First-principles data

F2 adsorbed on the α-cristobalite SiO2 (101) surface (4.9 single silanols nm⁻²) (coverage 0.61 per nm², reacted: split into F (on Si) and OHF (with OH from the surface, unbound), 1 F-F bond opened) was studied in HSE06-D3//r²SCAN+rVV10 (remark: the same calculation in r2SCAN+rVV10 missed its lab check; other products may be lower), where its reactive chemisorption energy, gas-phase reference (negative = exothermic) equals -2.13 eV.